Simulation summary

Within GGA-PBE, In4AlP2As3 (C2) (remark: doubtful: it includes the strain energy of another functional's geometry) is found to have a formation enthalpy of -0.3 eV atom⁻¹. Within GGA-PBE, InAlN$_2$ (P3m1) is found to have a calculated min. direct gap of 0.890 eV. As measured, Al0.5In0.5N (alloy, wurtzite, P63mc) has an optical gap of 2.56 eV (film, sputtered on sapphire, degenerate n-type 10^20-10^21 cm-3, Burstein-Moss shifted). NaLiY$_2$Se$_4$ (Cm) was studied in LDA, where its harmonic average of the effective mass of holes over crystal directions equals 0.381 mₑ. Pt$_3$PdSi$_4$ (Pm) (+2.25% biaxial strain parallel to (010)) was studied in LDA, where its unit-cell edge length a equals 5.664 Å, its length of lattice vector b equals 3.470 Å, its c-axis lattice parameter equals 6.060 Å, its calculated density equals 11.21 g cm⁻³, its mean nearest-neighbor separation equals 2.430 Å and its shortest center-to-vertex distance in the Pt coordination polyhedron equals 2.420 Å. Within GGA-PBE, In$_3$ScO$_6$ (R32) is found to have a calculated bandgap energy of 2.0 eV. Within GGA-PBE, Mo5Ge3 (I4/mcm) (-0.8% biaxial strain in the (001) plane) is found to have an atomic volume of 15 Å³ per atom. TiSiO4 (Cmmm) (on the lattice of SnSiO4) was studied in MACE-MPA-0 (machine-learned potential), where its Hill-averaged shear modulus G$_H$ equals 108.2 GPa, its Young's modulus (Voigt–Reuss–Hill average) equals 259.7 GPa, its isotropic Poisson ratio (VRH) equals 0.200, its longitudinal sound velocity v$_l$ (polycrystalline) equals 8.724 km/s, its transverse sound velocity v$_t$ of the polycrystalline aggregate equals 5.342 km/s and its θ$_D$^el equals 809.2 K. beta-FeB (ε$_{biax}$ = +2% in the (001) plane, all other strains zero) was studied in GGA-PBE, where its net spin moment equals 0.6 μ_B/atom. Experimentally, unstrained FeB (Pnma) has a saturation moment per atom of 0.56 μB (extrapolated to 0 K). Li2CoCl4 (Cmmm) (+1.6% uniaxial strain along [100]) was studied in PET-OMat-S (machine-learned potential), where its softest optical mode frequency at q = 0 (negative if unstable) equals 99.23 1/cm. Hf$_3$NbO$_8$ (Pm$\bar{3}$m) (-1.5% biaxial strain parallel to (001)) was studied in r²SCAN, where its strain energy equals 10.07 meV/atom and its average in-plane normal stress (+ tensile, − compressive) equals -10.08 GPa. Within GGA-PBE, SnGeTe$_2$ (Cm) is found to have a calculated bandgap energy of 0.5 eV. L12 FePd3 (Pm-3m) (+2.4% biaxial strain in the (110) plane) was studied in MEAM (force field), where its atomic volume equals 15 Å³ per atom.